Fe5CoGe6 [P2/m], neutral Fe vacancy (site 2 of 4), 24-atom cell by HISS → average DOS within approximately ±0.4 eV of the Fermi level 0.276 states/eV per atom, spin polarization near the Fermi level 1.88 %, net magnetic moment of the simulation cell (spin only) 26.04 μ_B, largest atomic spin magnetic moment 2.897 μ_B
MgCu5 [R32], neutral H interstitial, 24-atom cell by GGA-PBEsol → average DOS within approximately ±0.4 eV of the Fermi level 0.280 states/eV per atom
BaLaTi2O6 [P4/mmm], Y substituting for Ba, 1 in 4 by r²SCAN → average DOS within approximately ±0.4 eV of the Fermi level 0.321 states/eV per atom
PdS [#194] by HSE → average DOS within approximately ±0.4 eV of the Fermi level 0.447 states/eV per atom